Computed values

Ti2PdBi (P-3m1); r²SCAN+rVV10; layer net moment: 2.08 μB per formula unit; layer thickness between outermost nuclei: 7.03 Å; layer strain when freed: -0.9 %; layer spacing in the crystal: 9.67 Å; shortest contact between layers: 3.84 Å
niobium diselenide (P-6m2), layer: kind 3 of 3; r²SCAN+rVV10; layer net moment: 0.43 μB per formula unit; layer thickness between outermost nuclei: 3.29 Å; layer strain when freed: 0.4 %; layer spacing in the crystal: 6.36 Å; shortest contact between layers: 3.60 Å
MoOF2 (Immm); r²SCAN+U+rVV10; layer net moment: 2 μB per formula unit; layer thickness between outermost nuclei: 2.53 Å; layer spacing in the crystal: 4.19 Å; shortest contact between layers: 2.92 Å
C22H18CoN2O10 (P-1); r²SCAN+rVV10; layer net moment: 3 μB per formula unit; layer thickness between outermost nuclei: 5.07 Å; layer spacing in the crystal: 3.09 Å; shortest contact between layers: 1.54 Å
C18H12F4MnN2O6 (P-1); r²SCAN+rVV10; layer net moment: 5 μB per formula unit; layer thickness between outermost nuclei: 5.39 Å; layer spacing in the crystal: 3.09 Å; shortest contact between layers: 2.33 Å
MgV8O20 (Pm); r²SCAN+U+rVV10; layer net moment: 2 μB per formula unit; layer thickness between outermost nuclei: 10.17 Å; layer spacing in the crystal: 10.16 Å; shortest contact between layers: 2.53 Å
Y2N (R-3m); r²SCAN+rVV10; layer net moment: 2.62 μB per formula unit; layer thickness between outermost nuclei: 2.64 Å; layer strain when freed: -0.5 %; layer spacing in the crystal: 5.89 Å; shortest contact between layers: 3.83 Å
AgCo2F12 (P-1); r²SCAN+U+rVV10; layer net moment: 9 μB per formula unit; layer thickness between outermost nuclei: 7.37 Å; layer spacing in the crystal: 8.20 Å; shortest contact between layers: 2.77 Å
CaCo2Mn4O12 (P1); r²SCAN+U+rVV10; layer net moment: 12 μB per formula unit; layer thickness between outermost nuclei: 7.38 Å; layer strain when freed: 0.0 %; layer spacing in the crystal: 9.89 Å; shortest contact between layers: 3.00 Å
manganese(II) bromide (R-3m); r²SCAN+U+rVV10; layer net moment: 5 μB per formula unit; layer thickness between outermost nuclei: 3.04 Å; layer strain when freed: 0.0 %; layer spacing in the crystal: 6.26 Å; shortest contact between layers: 3.92 Å
NpHBr5 (C2/c); r²SCAN+rVV10; layer net moment: 3 μB per formula unit; layer thickness between outermost nuclei: 4.06 Å; layer spacing in the crystal: 6.60 Å; shortest contact between layers: 3.74 Å
MnInCl6 (C2); r²SCAN+U+rVV10; layer net moment: 4 μB per formula unit; layer thickness between outermost nuclei: 2.90 Å; layer spacing in the crystal: 5.82 Å; shortest contact between layers: 3.59 Å